DFT results

harmonic transition-state theory on optB88-vdW//rev-vdW-DF2 predicts that the reaction Rh(cyclo[CCHCHCHCH])* → Rh* + cyclo[CCHCHCHCH]* on Si-terminated MnP-type RhSi(011) (axes b < a < c) (remark: the same calculation in rev-vdW-DF2 missed its lab check on barriers; the saddle has no imaginary mode on a rigid slab) has a lg(k_fwd/s⁻¹) at 200 °C of -3.0, a lg(k_fwd/s⁻¹) at 300 °C of -0.2, a lg(k_fwd/s⁻¹) at 400 °C of 1.9 and a log10 of the reverse reaction rate per site in s⁻¹ at unit coverages and 300 °C of 8.7.
harmonic transition-state theory on r²SCAN+rVV10//rev-vdW-DF2 gives the reaction dmbd* → CH3C(CH)C(CH2)CH3* + H* on Ru(10-15) (dmbd: 2,3-dimethylbutadiene) (remark: the same calculation in rev-vdW-DF2 missed its lab check on barriers) a lg(k_fwd/s⁻¹) at 200 °C of 4.9, a lg(k_fwd/s⁻¹) at 300 °C of 6.4, a lg(k_fwd/s⁻¹) at 400 °C of 7.4, a log10 of the reverse reaction rate per site in s⁻¹ at unit coverages and 300 °C of 5.3 and a log10 of the reaction probability per gas-surface collision at 300 °C of 0.0.
harmonic transition-state theory on r²SCAN+rVV10//rev-vdW-DF2 predicts that the reaction Rh(CH2CHCHCH2)(Cp)* + O* → Rh(Cp)* + CH2CHCHCH2O* on Rh(111) (remark: the same calculation in rev-vdW-DF2 missed its lab check on barriers; DFT didn't follow the whole path; the slab's lower magnetic state isn't used) has a log10 of the forward rate coefficient in s⁻¹ per surface site at 200 °C, for unit coverages of the reactants of -10.9, a log10 of the forward rate coefficient in s⁻¹ per surface site at 300 °C, for unit coverages of the reactants of -6.9, a log10 of the forward rate coefficient in s⁻¹ per surface site at 400 °C, for unit coverages of the reactants of -4.0 and a log10 of the reverse reaction rate per site in s⁻¹ at unit coverages and 300 °C of -5.9.
harmonic transition-state theory on r²SCAN+rVV10//rev-vdW-DF2 gives the dissociation of adsorbed CH₃NH₂ into adsorbed CH₂NH₂ and H on the N/Ti-terminated TiN(100) surface (remark: the same calculation in rev-vdW-DF2 missed its lab check on barriers) a lg(k_fwd/s⁻¹) at 200 °C of -3.3, a lg(k_fwd/s⁻¹) at 300 °C of -0.6, a lg(k_fwd/s⁻¹) at 400 °C of 1.2, a log10 of the reverse reaction rate per site in s⁻¹ at unit coverages and 300 °C of 5.8 and a log10 of the reaction probability per gas-surface collision at 300 °C of -8.1.
harmonic transition-state theory on RPBE//rev-vdW-DF2 predicts that the reaction CHCHC* → C2H2* + C* on Si-terminated hexagonal MoSi2(10-11) (remark: the saddle has no imaginary mode on a rigid slab; the barrier may be too low, as DFT didn't follow the whole path) has a lg(k_fwd/s⁻¹) at 200 °C of -5.2, a lg(k_fwd/s⁻¹) at 300 °C of -1.9, a lg(k_fwd/s⁻¹) at 400 °C of 0.4 and a log10 of the reverse reaction rate per site in s⁻¹ at unit coverages and 300 °C of -1.0.
harmonic transition-state theory on optB88-vdW//rev-vdW-DF2 gives the reaction AlH2(N(CH3)2)* → AlH2* + N(CH3)2* on Al-terminated γ-TiAl(110) (remark: the same calculation in rev-vdW-DF2 missed its lab check on barriers) a lg(k_fwd/s⁻¹) at 200 °C of 4.7, a lg(k_fwd/s⁻¹) at 300 °C of 6.2, a lg(k_fwd/s⁻¹) at 400 °C of 7.3, a log10 of the reverse reaction rate per site in s⁻¹ at unit coverages and 300 °C of 8.8 and a log10 of the reaction probability per gas-surface collision at 300 °C of 0.0.
harmonic transition-state theory on rev-vdW-DF2 predicts that the reaction acac* → CH3C(CH)O* + CH3CO* on Ir(211) (acac: acetylacetonate) (remark: this method missed its lab check on barriers) has a lg(k_fwd/s⁻¹) at 200 °C of 6.5, a lg(k_fwd/s⁻¹) at 300 °C of 7.7, a lg(k_fwd/s⁻¹) at 400 °C of 8.5 and a log10 of the reverse reaction rate per site in s⁻¹ at unit coverages and 300 °C of 1.4.
harmonic transition-state theory on r²SCAN+rVV10//rev-vdW-DF2 predicts that the Langmuir–Hinshelwood reaction NH(a) + O(a) → OH(a) + N(a) on the Si-terminated (011) face of IrSi (Miller indices for b < a < c) (remark: the same calculation in rev-vdW-DF2 missed its lab check on barriers) has a log10 of the forward rate coefficient in s⁻¹ per surface site at 200 °C, for unit coverages of the reactants of 11.7, a log10 of the forward rate coefficient in s⁻¹ per surface site at 300 °C, for unit coverages of the reactants of 11.9, a log10 of the forward rate coefficient in s⁻¹ per surface site at 400 °C, for unit coverages of the reactants of 12.1 and a log10 of the reverse reaction rate per site in s⁻¹ at unit coverages and 300 °C of 9.0.